DFT results

HSE06 run on orthorhombic OsB2 (space group Pmmn), r2SCAN structure, axes a < c < b finished: ballistic conductance per unit area across the (001) plane = 0.370 ×10¹⁵ S/m², ballistic conductance per unit area across the (100) plane = 0.353 ×10¹⁵ S/m², ballistic conductance per unit area across the (010) plane = 0.520 ×10¹⁵ S/m², ballistic conductance per unit area across the (110) plane = 0.386 ×10¹⁵ S/m², ballistic conductance per unit area across the (101) plane = 0.374 ×10¹⁵ S/m², ballistic conductance per unit area across the (011) plane = 0.449 ×10¹⁵ S/m²
r²SCAN with spin–orbit coupling run on orthorhombic WP, crystal structure from r2SCAN, cell edges b, a, c in order of increasing length finished: ballistic conductance per unit area across the (111) plane = 0.440 ×10¹⁵ S/m²
PBEsol run on B2 ScZn (space group Pm-3m), r2SCAN structure finished: ballistic conductance per unit area across the (001) plane = 0.681 ×10¹⁵ S/m², ballistic conductance per unit area across the (110) plane = 0.748 ×10¹⁵ S/m², ballistic conductance per unit area across the (111) plane = 0.744 ×10¹⁵ S/m²
r²SCAN with spin–orbit coupling run on orthorhombic PdSn4 (space group Ccce, orthorhombic), after r2SCAN structural relaxation, unit cell with c < a < b finished: ballistic conductance per unit area across the (111) plane = 0.372 ×10¹⁵ S/m²
PBEsol run on orthorhombic SrPdCd2 (space group Cmcm, orthorhombic), r²SCAN geometry, a < c < b setting finished: ballistic conductance per unit area across the (001) plane = 0.572 ×10¹⁵ S/m², ballistic conductance per unit area across the (100) plane = 0.488 ×10¹⁵ S/m², ballistic conductance per unit area across the (010) plane = 0.322 ×10¹⁵ S/m², ballistic conductance per unit area across the (110) plane = 0.488 ×10¹⁵ S/m², ballistic conductance per unit area across the (101) plane = 0.532 ×10¹⁵ S/m², ballistic conductance per unit area across the (011) plane = 0.514 ×10¹⁵ S/m²
r²SCAN run on epsilon1-Cu3Ge (space group Pmmn), r2SCAN structure, axes a < c < b finished: ballistic conductance per unit area across the (001) plane = 0.706 ×10¹⁵ S/m², ballistic conductance per unit area across the (100) plane = 0.811 ×10¹⁵ S/m², ballistic conductance per unit area across the (010) plane = 0.810 ×10¹⁵ S/m², ballistic conductance per unit area across the (110) plane = 0.838 ×10¹⁵ S/m², ballistic conductance per unit area across the (101) plane = 0.797 ×10¹⁵ S/m², ballistic conductance per unit area across the (011) plane = 0.748 ×10¹⁵ S/m²
PBEsol run on orthorhombic LuNi (space group Pnma, orthorhombic), structure optimized with r2SCAN, axes chosen so that a > c > b finished: ballistic conductance per unit area across the (001) plane = 0.402 ×10¹⁵ S/m², ballistic conductance per unit area across the (100) plane = 0.559 ×10¹⁵ S/m², ballistic conductance per unit area across the (010) plane = 0.645 ×10¹⁵ S/m², ballistic conductance per unit area across the (110) plane = 0.651 ×10¹⁵ S/m², ballistic conductance per unit area across the (101) plane = 0.472 ×10¹⁵ S/m², ballistic conductance per unit area across the (011) plane = 0.562 ×10¹⁵ S/m²
LAK run on orthorhombic Y3WB7 (space group Cmcm, orthorhombic), r²SCAN geometry, a < c < b setting finished: ballistic conductance per unit area across the (111) plane = 0.120 ×10¹⁵ S/m²
PBEsol run on kotulskite (PdTe) (space group P63/mmc), r2SCAN structure finished: ballistic conductance per unit area across the (0001) plane = 0.908 ×10¹⁵ S/m², ballistic conductance per unit area across the (10-10) plane = 0.601 ×10¹⁵ S/m², ballistic conductance per unit area across the (11-20) plane = 0.631 ×10¹⁵ S/m², ballistic conductance per unit area across the (10-11) plane = 0.678 ×10¹⁵ S/m²
LAK run on tetragonal Mg2Ir5GeB2 (space group P4/mbm, tetragonal), crystal structure from r2SCAN finished: ballistic conductance per unit area across the (001) plane = 0.368 ×10¹⁵ S/m², ballistic conductance per unit area across the (100) plane = 0.212 ×10¹⁵ S/m², ballistic conductance per unit area across the (110) plane = 0.201 ×10¹⁵ S/m², ballistic conductance per unit area across the (101) plane = 0.359 ×10¹⁵ S/m², ballistic conductance per unit area across the (111) plane = 0.351 ×10¹⁵ S/m²
PBEsol run on tetragonal TiAl2 (space group I4_1/amd, tetragonal), crystal structure from r2SCAN finished: ballistic conductance per unit area across the (001) plane = 0.271 ×10¹⁵ S/m², ballistic conductance per unit area across the (100) plane = 0.400 ×10¹⁵ S/m², ballistic conductance per unit area across the (110) plane = 0.412 ×10¹⁵ S/m², ballistic conductance per unit area across the (101) plane = 0.397 ×10¹⁵ S/m², ballistic conductance per unit area across the (111) plane = 0.411 ×10¹⁵ S/m²
TASK run on tetragonal Os2Al3 (space group I4/mmm, tetragonal) (remark: not checked against measurements) finished: ballistic conductance per unit area across the (001) plane = 0.219 ×10¹⁵ S/m², ballistic conductance per unit area across the (100) plane = 0.530 ×10¹⁵ S/m², ballistic conductance per unit area across the (110) plane = 0.554 ×10¹⁵ S/m², ballistic conductance per unit area across the (101) plane = 0.521 ×10¹⁵ S/m², ballistic conductance per unit area across the (111) plane = 0.550 ×10¹⁵ S/m², ballistic conductance per area, mean over all planes = 0.462 ×10¹⁵ S/m²
HSE06 run on hexagonal SrAu5 (space group P6/mmm, hexagonal), crystal structure from r2SCAN finished: ballistic conductance per unit area across the (0001) plane = 0.698 ×10¹⁵ S/m², ballistic conductance per unit area across the (10-10) plane = 0.471 ×10¹⁵ S/m², ballistic conductance per unit area across the (11-20) plane = 0.485 ×10¹⁵ S/m², ballistic conductance per unit area across the (10-11) plane = 0.642 ×10¹⁵ S/m²
r²SCAN with spin–orbit coupling run on TiSb2 (space group I4/mcm), r2SCAN structure finished: ballistic conductance per unit area across the (001) plane = 0.113 ×10¹⁵ S/m², ballistic conductance per unit area across the (100) plane = 0.0953 ×10¹⁵ S/m², ballistic conductance per unit area across the (110) plane = 0.0950 ×10¹⁵ S/m², ballistic conductance per unit area across the (101) plane = 0.109 ×10¹⁵ S/m², ballistic conductance per unit area across the (111) plane = 0.108 ×10¹⁵ S/m²
r²SCAN with spin–orbit coupling run on orthorhombic Ta5B6 (space group Cmmm, orthorhombic), r²SCAN geometry, a < c < b setting finished: ballistic conductance per unit area across the (111) plane = 0.549 ×10¹⁵ S/m²
r²SCAN with spin–orbit coupling run on WAlB (space group Cmcm), r2SCAN structure, axes c < a < b finished: ballistic conductance per unit area across the (111) plane = 0.337 ×10¹⁵ S/m²